We ran r2SCAN ΔSCF on the Lu_{Hf}–V_{O} complex in baddeleyite-type HfO2 (charge +1, on the O site with 3 Hf at 2.04 to 2.14 Å, atom: Lu with 6 O at 2.13 to 2.27 Å, part of the defect) (remark: such values missed their lab check, which had only other elements) and found that its Lu 4d core-level shift with respect to Lu_Hf in the -1 charge state is 0.87 eV, its initial-state component of the Lu 4d XPS chemical shift, referenced to lutetium substituting for hafnium in the -1 charge state is 0.91 eV and its Lu 4d XPS shift due to final-state effects (referenced to lutetium substituting for hafnium in the -1 charge state) is -0.04 eV.